Computed values

* SiGeC<sub>2</sub> (P-4m2): B3LYP (remark: doubtful: it includes the strain energy of another functional's geometry) SiC–GeC mixing energy (F-43m endmembers as reference) 9.458 meV atom⁻¹